DFT results

Ag2 Ga1 Pd4 Zn1 (P4/mmm) was studied in GGA-PBEsol, where its density of states within about 0.2 eV of the Fermi level equals 0.276 states/eV per atom, its shear modulus (Hill average) equals 55.66 GPa, its Young's modulus (Hill average) equals 149.7 GPa, its elastic constant C11 equals 226.6 GPa, its elastic constant C12 equals 111.0 GPa and its elastic constant C13 equals 144.1 GPa.

Al3 Co2 Ru1 (P3m1) was studied in GGA-PBEsol, where its density of states within about 0.2 eV of the Fermi level equals 0.964 states/eV per atom, its spin polarisation near the Fermi level equals -24.03 % and its largest spin moment on one atom equals 1.663 μB.

Within r²SCAN, Ba1 Mn3 O4 (Cmmm) (remark: doubtful) is found to have a density of states within about 0.2 eV of the Fermi level of 0.357 states/eV per atom and a spin polarisation near the Fermi level of -7.56 %.

Ti₂InN MAX phase was studied in v2-sregTM, where its density of states within about 0.2 eV of the Fermi level equals 0.553 states/eV per atom.

Se2 Ti1 (R3̄m) was studied in rev-vdW-DF2, where its density of states within about 0.2 eV of the Fermi level equals 0.314 states/eV per atom and its mean Fermi velocity equals 3.911 10⁵ m/s.

Within r²SCAN, Ag1 S2 Te1 (Pmn2₁) (under an applied pressure of 1 GPa) is found to have a density of states within about 0.2 eV of the Fermi level of 0.191 states/eV per atom.

SeTe (C2/m) was studied in rev-vdW-DF2, where its density of states within about 0.2 eV of the Fermi level equals 0.359 states/eV per atom.

Hf1 N1 Sn1 Zn1 (Cmcm) was studied in MS-B86bl, where its density of states within about 0.2 eV of the Fermi level equals 0.274 states/eV per atom.

Co5 Ir2 Ni3 (P3m1) was studied in GGA-PBEsol, where its density of states within about 0.2 eV of the Fermi level equals 1.287 states/eV per atom, its spin polarisation near the Fermi level equals -29.99 % and its largest spin moment on one atom equals 1.713 μB.

Within DFT-LDA, Ag2 Co5 Ir1 (Amm2) is found to have a density of states within about 0.2 eV of the Fermi level of 1.385 states/eV per atom, a spin polarisation near the Fermi level of -68.87 % and a largest spin moment on one atom of 1.752 μB.

Within GGA-PBEsol, Co1 Fe1 Ti2 (P4/mmm) is found to have a density of states within about 0.2 eV of the Fermi level of 0.861 states/eV per atom, a mean Fermi velocity of 2.757 10⁵ m/s, a spin polarisation near the Fermi level of 22.24 %, a shear modulus (Hill average) of 67.80 GPa, a Young's modulus (Hill average) of 181.7 GPa and an elastic constant C11 of 310.4 GPa.

Within HSE, TiPt2Al (P4/mmm) (-1% biaxial strain in the (001) plane) is found to have a density of states within about 0.2 eV of the Fermi level of 0.316 states/eV per atom, a mean Fermi velocity of 6.114 10⁵ m/s, an energy relative to the unstrained cell of 3.748 meV/atom and a mean in-plane stress, positive in tension of -3.938 GPa.